First-principles data

At the r2SCAN level, Rh1 Ru3 in P6₃/mmc shows a bulk modulus B of 328 GPa. According to r2SCAN+U, Fe2 O5 P1 in C2/c has a ρ_calc of 4.11 g/cm³ and an energy above the lowest-energy combination of other phases of 2 meV atom⁻¹. In the lab, Fe2 O5 P1 (Pnma) shows a density of 4.18 g/cm³ (single crystal, direct density measurement). According to r2SCAN+DMFT at 600 K with a fixed double counting and no 4f levels on trivalent Ce, B6 Ce4 Fe3 in R3̄m has a DMFT absorption coefficient at 5000 nm of 19.6 per μm, an energy gap of the paramagnetic phase in the DMFT optical-response calculation of 0.0 eV, a DMFT optical spectral weight below 0.5 eV relative to band theory of 85 %, a reflectivity at 5000 nm (DMFT) of 78 % and a DMFT solar absorptance of a flat surface of 44.3 %. According to r2SCAN, Mg2SnSiAs4 in I-4 has a total magnetic moment per atom of 0.0 μB per atom.